DFT results

Pm-3m HfRu(100) on Pbcn FeAl3Si2(001) | r²SCAN+rVV10 | work of separation 4.78 J/m^2 | d_min (film–substrate) 2.38 Å | Φ(HfRu) − Φ(FeAl₃Si₂) -0.633 eV